First-principles data

Within HISS, La2 Ni1 Zn1 (Amm2) is found to have a volume of 26.4 Å³ per atom.
In3Al2AsSb4 (R3m) was studied in PBEsol, where its formation energy equals -0.11 eV per atom.
Within PBEsol, Ca1 Mg1 Si3 (Pmn2$_1$) is found to have a formation energy of -0.10 eV per atom.
Within HSE06, BeCdGe2P4 (I-4) is found to have a calculated smallest direct gap of 2.005 eV, a hole mass (harmonic mean over directions) of 0.252 m_e, a shear modulus (Hill average) of 52.46 GPa, a Young's modulus (Hill average) of 129.9 GPa, an elastic constant C11 of 131.4 GPa and an elastic constant C12 of 56.35 GPa.
Ba1 Pd1 Si3 (I4mm) was studied in MACE-MPA-0 (machine-learned potential), where its formation energy equals -0.48 eV per atom.
In experiments on unstrained CuGaTe2 (chalcopyrite, I-42d), the band gap is 1.23 eV. Within RS-DDH, chalcopyrite CuGaTe2 (I-42d) (-0.75% uniaxial strain along [001]) is found to have a calculated band gap of 1.04 eV.
Within M06-HF, Li2 O4 Rh1 Sc1 (P2/m) is found to have a calculated smallest direct gap of 11.72 eV.
Within PBEsol, Al1 In2 P1 Sb2 (I$\bar{4}$m2) (remark: without LO-TO splitting) is found to have a highest zone-center phonon of 326 cm⁻¹.
Al2 Mg6 Sr1 (P4/mmm) was studied in PBEsol+D3(BJ), where its volume equals 22.9 Å³ per atom.
Within r2SCAN, Br1 Cl1 F2 Pd1 Rb2 (Amm2) (remark: doubtful) is found to have an electron effective mass of 0.90 electron masses.
Ca2 Pb1 Sn3 Te6 (C2) was studied in HSEsol, where its calculated band gap equals 1.06 eV.
KBC (P63/mmc) was studied in LAK, where its volume equals 11.7 Å³ per atom.
Within LDA, Ge1 Mg3 O8 Zn3 (C2/m) is found to have a volume of 9.9 Å³ per atom.
Within r2SCAN, As2 Ca1 Ni1 Ti1 (I$\bar{4}$m2) is found to have a formation energy of -0.95 eV per atom.
Within r2SCAN, Ge1 Si4 Sn3 (R3m) ((0001) biaxial strain, ε = -1%) (remark: without LO-TO splitting) is found to have a highest zone-center phonon of 448 cm⁻¹.
Within PBEsol, Br2 Ca1 Hg1 (R$\bar{3}$m) (remark: without LO-TO splitting) is found to have a highest zone-center phonon of 234 cm⁻¹.